{"compound": "cubic tungsten trisulfide", "space_group": "Pm-3m", "method": "r2SCAN meta-GGA", "remark": "doubtful: it includes the strain energy of another functional's geometry", "relative energy E_rel (reference: P6/mmm structure) [meV atom⁻¹]": 48.13}
{"compound": "orthorhombic indium monosulfide", "space_group": "Pnnm", "system": "started as Pnnm", "method": "DFT-LDA", "ΔH_f [eV per atom]": -0.7, "observed": "formation enthalpy -33 kcal/mol (298 K)"}